Simulation summary

* BiSbSTe2 [R3m], sheet, 1 layer: PBEsol+D3 (remark: doubtful: it includes the strain energy of another functional's geometry) formation energy -0.17 eV/atom
* LiMgN [P42/mmc]: PET-OMat-S+D3(BJ) (machine-learned potential) formation energy -0.77 eV/atom
* paraelectric LiNbO3: PBE formation energy -2.56 eV/atom [measured: LiNbO3 (R3c): formation enthalpy -1338 kJ/mol]
* Li2GaAlO4 [C2/m]: PBE formation energy -2.34 eV/atom
* W2MoTaN4 [P3m1]: r²SCAN (remark: doubtful: it includes the strain energy of another functional's geometry) formation energy -0.60 eV/atom
* TaRhTe4 [Pmn21]: MACE-MPA-0 (machine-learned potential) (remark: doubtful: it includes the strain energy of another functional's geometry) formation energy -0.42 eV/atom
* Na2TaNbO6 [Fm-3m]: PBEsol formation energy -2.63 eV/atom
* ZnSiCl6 [R-3]: PBE formation energy -0.91 eV/atom
* NbWS2Se2 [Cm], sheet, layer count 1: r²SCAN+D3(BJ)-ATM (remark: doubtful: it includes the strain energy of another functional's geometry) formation energy -0.88 eV/atom
* La4ScAlLu2O12 [Cm]: PBEsol (remark: doubtful: it includes the strain energy of another functional's geometry) formation energy -3.47 eV/atom
* Al4P2AsSb [Pmm2]: PW91 (remark: doubtful: it includes the strain energy of another functional's geometry) formation energy -0.48 eV/atom
* PbZnS2 [R3m]: PET-MAD-S 1.6 (machine-learned potential) formation energy -0.74 eV/atom
* Bi3Sb3Se2STe6 [Cm]: r²SCAN+D4 (remark: doubtful: it includes the strain energy of another functional's geometry) formation energy -0.26 eV/atom
* Pd4S [P-421c]: PBEsol formation energy -0.24 eV/atom [measured: formation enthalpy -67 kJ/mol (298 K)]
* Ti3VCo8Sn4 [Pm-3m]: MACE-MPA-0 (machine-learned potential) formation energy -0.29 eV/atom
* InGa2Al2P5 [Pm]: PBEsol formation energy -0.41 eV/atom